With r²SCAN shifted to the HSE06 gap, we obtain for orthorhombic Cd₂UTcO₈ (space group Cmmm, No. 65) a refractive index for 589 nm light polarised parallel to the a-axis of 2.86, a real part of the refractive index for E ∥ b at 589 nm of 2.35 and a n (E ∥ c, λ = 589 nm) of 2.77.

Calculations on C16H12N2O5 (space group P-1) with r²SCAN+rVV10 shifted to the HSE06 gap yield a refractive index at 589 nm in a direction 38° from the b axis of 1.80, a refractive index at 589 nm at 42° to the c axis of 1.88 and a refractive index for 589 nm light polarised at an angle of 27° to the a-axis of 2.06.

Calculations on rhombohedral Na₆IrO₆ (space group R3̄, No. 148) with r²SCAN shifted to the HSE06 gap yield an ordinary refractive index at 589 nm of 2.36 and a n (E ∥ c, λ = 589 nm) of 2.33.

Calculations on Rb3CoRh2Se6 (space group C2/m) with r²SCAN shifted to the HSE06 gap yield a n(589 nm, E ⊥ ab) of 3.05, a real part of the refractive index for E ∥ b at 589 nm of 4.81 and a refractive index for 589 nm light polarised parallel to the a-axis of 4.81.

With r²SCAN+rVV10 shifted to the HSE06 gap, we obtain for C5H11IN2OS (space group P-1) a refractive index at 589 nm at 34° to the c axis of 1.65, a refractive index at 589 nm in a direction 49° from the b axis of 1.87 and a refractive index for 589 nm light polarised at an angle of 32° to the a-axis of 1.90.

Calculations on monoclinic K₃Sr₂AmO₆ (space group C2/m, No. 12) with r²SCAN shifted to the HSE06 gap yield a n(589 nm, E ⊥ ab) of 1.85, a refractive index for 589 nm light polarised parallel to the a-axis of 1.92 and a real part of the refractive index for E ∥ b at 589 nm of 1.92.

Calculations on triclinic Gd₂NBr₃ (space group P1̄, No. 2) with r²SCAN+rVV10 shifted to the HSE06 gap yield a refractive index at 589 nm in a direction 42° from the b axis of 2.10, a refractive index for 589 nm light polarised at an angle of 47° to the a-axis of 2.12 and a refractive index at 589 nm at 43° to the c axis of 2.15.

Calculations on rhombohedral MgMn₂(BO₃)₂ (space group R3̄, No. 148) with r²SCAN+U shifted to the HSE06 gap yield an ordinary refractive index at 589 nm of 1.83 and a n (E ∥ c, λ = 589 nm) of 1.74.

Calculations on VF4 (space group I4/mmm) with r²SCAN+U+rVV10 shifted to the HSE06 gap yield an ordinary refractive index at 589 nm of 1.62 and a n (E ∥ c, λ = 589 nm) of 1.94.

Calculations on C14H8Cu2N14 (space group P21/c) with r²SCAN+rVV10 shifted to the HSE06 gap yield a real part of the refractive index for E ∥ b at 589 nm of 1.67, a refractive index at 589 nm for light polarized almost perpendicular to the bc plane of 1.73 and a refractive index at 589 nm at 5° to the c axis of 1.86.

Calculations on KPmIn2I6 (space group R3) with r²SCAN+rVV10 shifted to the HSE06 gap yield an ordinary refractive index at 589 nm of 2.31 and a n (E ∥ c, λ = 589 nm) of 2.22.

Calculations on triclinic Na₂SnGe₂O₆(OH)₂ (space group P1̄, No. 2) with r²SCAN shifted to the HSE06 gap yield a refractive index for 589 nm light polarised at an angle of 31° to the a-axis of 1.67, a refractive index at 589 nm at 51° to the c axis of 1.69 and a refractive index at 589 nm in a direction 34° from the b axis of 1.70.

Calculations on Ni2SbO3 (space group P-1) with r²SCAN+U shifted to the HSE06 gap yield a refractive index at 589 nm in a direction 29° from the b axis of 2.75, a refractive index at 589 nm at 22° to the c axis of 2.99 and a refractive index for 589 nm light polarised at an angle of 30° to the a-axis of 3.43.

With r²SCAN+U shifted to the HSE06 gap, we obtain for Ba2CaCuMn2F14 (space group C2/c) a refractive index at 589 nm at 19° to the c axis of 1.55, a real part of the refractive index for E ∥ b at 589 nm of 1.57 and a refractive index for 589 nm light polarised at an angle of 23° to the a-axis of 1.58.

With r²SCAN+rVV10 shifted to the HSE06 gap, we obtain for orthorhombic LiNb₆Cl₁₉ (space group Pmma, No. 51) a refractive index for 589 nm light polarised parallel to the a-axis of 2.12, a real part of the refractive index for E ∥ b at 589 nm of 2.15 and a n (E ∥ c, λ = 589 nm) of 2.29.

With r²SCAN shifted to the HSE06 gap, we obtain for orthorhombic KNaNbOF₅ (space group Pna2₁, No. 33) a refractive index for 589 nm light polarised parallel to the a-axis of 1.58, a real part of the refractive index for E ∥ b at 589 nm of 1.51 and a n (E ∥ c, λ = 589 nm) of 1.48.

With r²SCAN+rVV10 shifted to the HSE06 gap, we obtain for monoclinic Cm(NO₃)(SO₄)·3H₂O (space group P2₁/m, No. 11) a refractive index for 589 nm light polarised at an angle of 25° to the a-axis of 1.57, a real part of the refractive index for E ∥ b at 589 nm of 1.69 and a refractive index at 589 nm at 22° to the c axis of 1.70.

Calculations on Pb5Ti5O14 (space group P1) with r²SCAN+U shifted to the HSE06 gap yield a refractive index for 589 nm light polarised at an angle of 34° to the a-axis of 2.95, a refractive index at 589 nm at 16° to the c axis of 2.96 and a refractive index at 589 nm in a direction 35° from the b axis of 3.28.

With r²SCAN shifted to the HSE06 gap, we obtain for trigonal CsNaZn₂P₂ (space group P3̄m1, No. 164) an ordinary refractive index at 589 nm of 3.46 and a n (E ∥ c, λ = 589 nm) of 2.70.

Calculations on tetragonal Bi₂CmO₄I (space group P4/mmm, No. 123) with r²SCAN shifted to the HSE06 gap yield an ordinary refractive index at 589 nm of 2.51 and a n (E ∥ c, λ = 589 nm) of 2.39.

Calculations on Ga3AlSe4 (space group P63mc) with r²SCAN+rVV10 shifted to the HSE06 gap yield an ordinary refractive index at 589 nm of 2.84 and a n (E ∥ c, λ = 589 nm) of 2.88.

With r²SCAN+rVV10 shifted to the HSE06 gap, we obtain for orthorhombic Cs₃TaSe₄ (space group Pnma, No. 62) a refractive index for 589 nm light polarised parallel to the a-axis of 2.20, a real part of the refractive index for E ∥ b at 589 nm of 2.22 and a n (E ∥ c, λ = 589 nm) of 2.21.

With r²SCAN shifted to the HSE06 gap, we obtain for Li2CaTa2O7 (space group Pnma) a refractive index for 589 nm light polarised parallel to the a-axis of 2.02, a real part of the refractive index for E ∥ b at 589 nm of 2.06 and a n (E ∥ c, λ = 589 nm) of 2.03.

Calculations on monoclinic Ca₂Ag₃TaO₆ (space group C2/m, No. 12) with r²SCAN shifted to the HSE06 gap yield a n(589 nm, E ⊥ ab) of 2.20, a refractive index for 589 nm light polarised parallel to the a-axis of 2.23 and a real part of the refractive index for E ∥ b at 589 nm of 2.23.